| Formula | Symmetry | System | Theory | Result |
|---|---|---|---|---|
| CsBaBr3 | I4/mcm | - | DFT (PBEsol) | lowest q = 0 optical phonon frequency ν$_{opt}$ (minus sign if imaginary) -27.44 cm^-1; one-third of the trace of the high-frequency dielectric tensor 2.884; polarization-averaged long-wavelength refractive index 1.698; n$_e$ − n$_o$ 0.026 |
| Pt$_5$Rh | C2/m, No. 12 | - | hybrid DFT (HSE06) | lowest q = 0 optical phonon frequency ν$_{opt}$ (minus sign if imaginary) 59.56 cm^-1 |
| VHfF$_6$ | Fm$\bar{3}$m, No. 225 | - | DFT (PBEsol) | lowest q = 0 optical phonon frequency ν$_{opt}$ (minus sign if imaginary) 31.56 cm^-1 |
| 2H-WTe$_2$ | - | +0.8% uniaxial strain along [0001] | rVV10 | lowest q = 0 optical phonon frequency ν$_{opt}$ (minus sign if imaginary) 19.74 cm^-1 |